Simulation summary

## TiNi2Ir (space group P4/mmm, #123)
DFT (r2SCAN) results
principal EFG component V_zz at the Ir site: -15.1 ×10²¹ V/m²
quadrupole asymmetry parameter for iridium: 0.00
modulus of the iridium nuclear quadrupole coupling e²Qq/h: 298 MHz
highest Ir NQR frequency: 149 MHz

## AgGeIrO6 (space group C2/c, #15)
DFT (r2SCAN) results
principal EFG component V_zz at the Ir site: 5.29 ×10²¹ V/m²
quadrupole asymmetry parameter for iridium: 0.45
modulus of the iridium nuclear quadrupole coupling e²Qq/h: 104 MHz
highest Ir NQR frequency: 53.9 MHz

## Ba3NiOs2O9 (space group P-3m1, #164)
r2SCAN+U results
principal EFG component V_zz at the Ni site: 0.00 ×10²¹ V/m²
principal EFG component V_zz at the Os site: -0.96 ×10²¹ V/m²
quadrupole asymmetry parameter for osmium: 0.00
modulus of the osmium nuclear quadrupole coupling e²Qq/h: 20.0 MHz
highest Os NQR frequency: 9.98 MHz

## Sr2NiAuP2 (space group P-6m2, #187)
DFT (r2SCAN) results
principal EFG component V_zz at the Au site: 52.1 ×10²¹ V/m²
quadrupole asymmetry parameter for gold: 0.00

## ordered Ba0.5Sr0.5Pt (space group P-6m2, #187)
DFT (r2SCAN) results
principal EFG component V_zz at the Pt site: -40.8 ×10²¹ V/m²
quadrupole asymmetry parameter for platinum: 0.00

## MgIrZn (space group Imma, #74)
DFT (r2SCAN) results
principal EFG component V_zz at the Ir site: -39.2 ×10²¹ V/m²
quadrupole asymmetry parameter for iridium: 0.30

## Mg2Ir2Si3 (space group C2/m)
DFT (r2SCAN) results
principal EFG component V_zz at the Ir site: -10.6 ×10²¹ V/m²
quadrupole asymmetry parameter for iridium: 0.62

## Fe6Pd5Pt (space group Immm, #71)
DFT (r2SCAN) results
principal EFG component V_zz at the Pt site: 2.65 ×10²¹ V/m²
quadrupole asymmetry parameter for platinum: 0.40

## Ta3Fe7NiPt (space group P3m1)
DFT (r2SCAN) results
principal EFG component V_zz at the Pt site: -0.07 ×10²¹ V/m²
quadrupole asymmetry parameter for platinum: 0.00

## La2MnIr4Ge3 (space group P-4m2, #115)
DFT (r2SCAN) results
principal EFG component V_zz at the La site: 3.21 ×10²¹ V/m²

## Mg2NiIr (space group P4/mmm, #123)
DFT (r2SCAN) results
principal EFG component V_zz at the Ir site: -7.39 ×10²¹ V/m²
quadrupole asymmetry parameter for iridium: 0.02
modulus of the iridium nuclear quadrupole coupling e²Qq/h: 146 MHz
highest Ir NQR frequency: 72.9 MHz

## Sc3Au2Zn9 (space group Immm)
DFT (r2SCAN) results
principal EFG component V_zz at the Au site: -2.48 ×10²¹ V/m²
quadrupole asymmetry parameter for gold: 0.43
modulus of the gold nuclear quadrupole coupling e²Qq/h: 32.8 MHz
highest Au NQR frequency: 16.9 MHz